crystal, system, method, remark, result
electron-impact cracking of MoCl2Br3 gas to MoClBr3⁺ + Cl + 2e⁻, -, B2GP-PLYP-D3(BJ)//ωB97X-D3(BJ), not checked against measurements, thermochemical threshold energy at 0 K 10.25 eV
cubic zinc-blende GaN with 16.7% of the cations substituted by Ca and 16.7% by Ge, "zero stress, one Ga32Ca8Ge8N48 special quasirandom structure (SQS)", r²SCAN+rVV10, -, effective coordination number of N 3.6; mean bond length of N 1.951 Å